First-principles data

CoAuAs2S2 (P21), (100) surface, 17.6 Å film / GGA-PBEsol / average DOS within approximately ±0.2 eV of the Fermi level 0.532 states/eV per atom
TiO2, (100) film, about 9 Å thick, with Te for the outermost O / GGA-PBEsol / average DOS within approximately ±0.2 eV of the Fermi level 0.425 states/eV per atom
(111) Co3 Mn1 surface (Pm-3m, #221), film 3.9 angstroms in thickness / optB86b-vdW (remark: doubtful) / average DOS within approximately ±0.2 eV of the Fermi level 2.255 states/eV per atom
(001) Al4 Ni1 surface (I4/m, #87), film 9.7 angstroms in thickness / GGA-PBE / average DOS within approximately ±0.2 eV of the Fermi level 0.327 states/eV per atom
(010) C3 Mo1 Nb1 W1 surface (Amm2, #38), film 7.4 angstroms in thickness / GGA-PBE / average DOS within approximately ±0.2 eV of the Fermi level 0.522 states/eV per atom
3R-TaS2 (R3m), sheet, 2 layers / r²SCAN+D3(BJ) / average DOS within approximately ±0.2 eV of the Fermi level 0.753 states/eV per atom
Co2 Sn1 Zn1 (P4/mmm, #123) / RPBE / average DOS within approximately ±0.2 eV of the Fermi level 0.584 states/eV per atom / mean magnitude of the group velocity on the Fermi surface 3.032 10⁵ m/s / spin polarization ratio near the Fermi energy 19.62 % / maximum local spin moment 0.274 μB
Nb2AsP (Imm2), (010) surface, 6.8 Å film / LDA / average DOS within approximately ±0.2 eV of the Fermi level 0.595 states/eV per atom
(010) Bi1 In2 Sb1 surface (P21/m, #11), film 4.8 angstroms in thickness / GGA-PBEsol (remark: doubtful) / average DOS within approximately ±0.2 eV of the Fermi level 0.225 states/eV per atom
Ta2N (P-31m) / GGA-PBE / average DOS within approximately ±0.2 eV of the Fermi level 0.351 states/eV per atom
PdPtSi2 (Pmn21), (100) surface, 7.2 Å film / revPBE / average DOS within approximately ±0.2 eV of the Fermi level 0.405 states/eV per atom
MoN (molybdenum mononitride) (P63/mmc, #194), (10-10) surface, film 7.4 angstroms in thickness / r²SCAN+D3(BJ)-ATM / average DOS within approximately ±0.2 eV of the Fermi level 0.571 states/eV per atom
Ti2Ag (I4/mmm) / r²SCAN / average DOS within approximately ±0.2 eV of the Fermi level 0.613 states/eV per atom / mean magnitude of the group velocity on the Fermi surface 3.801 10⁵ m/s
Al5 Cu2 Ni2 Pt1 (P3m1, #156) / SCAN / average DOS within approximately ±0.2 eV of the Fermi level 0.302 states/eV per atom
(100) B4 Cr3 surface (Immm, #71), film 7.2 angstroms in thickness / GGA-PBEsol (remark: doubtful) / average DOS within approximately ±0.2 eV of the Fermi level 0.757 states/eV per atom
(100) Ni3 Pd2 surface (C2/m, #12), film 3.7 angstroms in thickness / GGA-PBEsol / average DOS within approximately ±0.2 eV of the Fermi level 1.900 states/eV per atom / spin polarization ratio near the Fermi energy -79.22 % / maximum local spin moment 0.919 μB